Compound & Symmetry & System & Method & Remark & Result \\
\hline
CaMg₂PBi & P3m1 & +3.6% (112̄0) biaxial strain & PBEsol & - & lattice constant a 4.566 Å; lattice constant c 7.516 Å; density 4.149 g/cm³; mean distance to the nearest neighbour 2.775 Å; shortest distance from Mg to its first shell of neighbours 2.646 Å; longest distance from Mg to its first shell of neighbours 2.847 Å \\
Na₂Au₂TeSe & P4mm & - & PBEsol & without LO-TO splitting & highest zone-center phonon frequency 170 cm⁻¹ \\
MnCoPdNi & Pmm2 & - & LDA & - & density of states within about 0.2 eV of the Fermi level 1.579 states/eV per atom; mean Fermi velocity 1.689 10⁵ m/s; spin polarisation near the Fermi level 2.78 %; largest spin moment on one atom 2.611 μB \\
LaYO3 & P3m1 & +2% uniaxial strain along [11-20] & PBEsol & - & calculated band gap 3.98 eV \\
SrCd₂Sb₂ & P3̄m1 & - & AM05 & - & density of states within about 0.2 eV of the Fermi level 0.025 states/eV per atom \\
La2YLuO6 & P3m1 & - & PBEsol & - & lowest optical phonon at the zone centre (negative if imaginary) 63.93 cm⁻¹; mean electronic relative permittivity 4.630; long-wavelength refractive index (mean over directions) 2.152; birefringence (extraordinary less ordinary index) -0.035 \\
GaB₄N₅ & R3m & - & LAK & - & calculated band gap 3.19 eV \\
MnFe2 & P-3m1 & - & MACE-MPA-0 (machine-learned potential) & - & volume 11.1 Å³ per atom \\
WMo3N4 & P-3m1 & - & LDA & - & density of states within about 0.2 eV of the Fermi level 0.432 states/eV per atom \\
Rb₂GdAgI₆ & Fm3̄m & - & PBE+U & - & calculated gap between filled and empty bands at the mesh's k-points, which can be wider than the band gap (0 if under 0.1 eV) 2.47 eV \\
Sc₂In₃AlN₆ & Cm & (001) plane strained biaxially by -3.6%, remaining dimensions unchanged & LDA & - & calculated smallest direct gap 1.489 eV \\
HfW₂S₃Se₃ & - & sheet & HSE06@PBE & - & ionization potential 5.85 eV \\
ScBi₂MnO₆ & R3 & - & SevenNet-l3i5 (machine-learned potential) & - & volume 13.5 Å³ per atom \\
Fe5Ni & Cmmm & +1% uniaxial strain along [100] & PBE & - & density of states within about 0.2 eV of the Fermi level 1.039 states/eV per atom; spin polarisation near the Fermi level 13.51 %; largest spin moment on one atom 2.353 μB \\
Ba₂ZrTiO₆ & Pmm2 & uniaxial strain ∥ [001]: +1.5% & r2SCAN & - & lattice constant a 4.106 Å; lattice constant b 8.112 Å; lattice constant c 4.238 Å; density 5.996 g/cm³; mean distance to the nearest neighbour 2.145 Å; shortest distance from Ba to its first shell of neighbours 2.829 Å \\
Ir₂NiCu & I4/mmm & - & PBE & without LO-TO splitting & highest zone-center phonon frequency 247 cm⁻¹ \\
Sn₃TeSe₅ & P3m1 & - & PBE+D3(BJ) & - & density of states within about 0.2 eV of the Fermi level 0.183 states/eV per atom \\
GeGa2Te4 & I-4m2 & - & PET-OMat-S (machine-learned potential) & without LO-TO splitting & highest zone-center phonon frequency 195 cm⁻¹ \\
Ga4SnO8 & C2/m & - & GFN1-xTB (tight binding) & - & bulk modulus 108 GPa \\
indium antimonate & P3₁21 & - & MACE-MPA-0 (machine-learned potential) & - & volume 19.0 Å³ per atom \\
HfTa3NbC5 & Imm2 & +0.75% biaxial strain in the (001) plane & PBE & - & density of states within about 0.2 eV of the Fermi level 0.291 states/eV per atom; energy relative to the unstrained cell 2.528 meV/atom; mean in-plane stress, positive in tension 4.738 GPa \\
MnCoNi₆ & C2/m & (001) plane strained biaxially by +1%, remaining dimensions unchanged & PBE & - & mean distance to the nearest neighbour 2.488 Å; shortest distance from Co to its first shell of neighbours 2.487 Å; longest distance from Co to its first shell of neighbours 2.528 Å \\
Sn8STe7 & Pmmm & -2% biaxial strain in the (100) plane & PET-OMAD-S (machine-learned potential) & - & volume 29.4 Å³ per atom \\
InSc₂N₃ & I4/mmm & - & PW91 & - & volume 12.2 Å³ per atom \\